Calculated properties

4H-SiC (space group P63mc), Ni on C's site, on the 2a site with 4 Si neighbours at a mean 1.89 Å, with the pure elements as reservoirs
functional: HSE06 hybrid DFT
remark: a hybrid suits this metal reservoir poorly; not checked against measurements
E_f(q = -2, EF = E_VBM): 10.97 eV

charge-compensated Ga-doped tetragonal Hf₀.₅Zr₀.₅O₂ (P42/nmc) with Ga on 6.25% of cation sites and vacancies on 1.56% of O sites, clamped to the polar phase's (001) plane at -1% biaxial strain, in its own lowest orientation, one quasi-random Hf15Zr15Ga2O63 cell
functional: r2SCAN+rVV10
remark: not checked against measurements
short lattice constant of the pseudocubic cell: 4.977 Å
middle pseudocubic lattice parameter: 5.076 Å
length of the longest pseudocubic cell edge: 5.191 Å

the reaction AlH(N(CH3)3)* → AlH* + N(CH3)3* on Pt(111)
functional: r2SCAN+rVV10//rev-vdW-DF2
remark: this method puts whole depositions too far uphill; a pose with a barely broken bond is lower
reaction energy with each species adsorbed separately: -0.27 eV

Si (space group Fd-3m), coherent twin boundary on (111), under 3% tensile strain along the plane's normal, counting the work against that constant stress
functional: LDA on r2SCAN geometries
remark: not checked against measurements
fault energy per unit area: 0.7 mJ/m²

aqueous [Ce(HPO4)(H2O)8]⁺, tricapped trigonal prismatic, doublet, ligand bound by 1 phosphoryl O, protonated at phosphoryl O; ligand, in any protonation state: phosphate
functional: ωB97M-V/SMD//B3LYP-D4 with 12 explicit outer waters
total IAO charge on the outer water molecules: 0.23 e

the reaction CH3C(C)CH* → CH3CCH* + C* on Al/Co-terminated CoAl(110)
functional: r2SCAN+rVV10//rev-vdW-DF2
remark: not checked against measurements; the slab's lower magnetic state isn't used
reaction energy with each species adsorbed separately: -0.74 eV

monoclinic (P21/c) ZrO2 with Si on 12.5% of the cation sites, with the dopants filling adjacent cation planes in turn, normal to the polar phase's c axis, stress-free, Zr28Si4O64 cell
functional: DFT (PBEsol)
remark: the monoclinic phase is strongly distorted
tr(ε^S)/3 (static, relative): 20.3
lowest principal static dielectric constant at constant strain: 17.4
intermediate principal static dielectric constant at constant strain: 20.0
largest principal static εr at constant strain: 23.6

disordered RuO₂ layer on Ru(0001), with 3.8 OH per nm² (a model of ruthenium's native oxide), inhibitor layer of (dimethylamino)trimethylsilane (bound by SiMe3(NMe2) + H* → SiC3H9* + C2H7N), 1.57 nm² cell
functional: r2SCAN+rVV10
remark: this method missed its lab check on layers' densities and losses; one patch of a glass that a learned potential made
saturated surface coverage, with filling stopped when sites run out or the energy gain per further molecule is more than 0.7 eV below that of the first: 2.5 molecules per nm²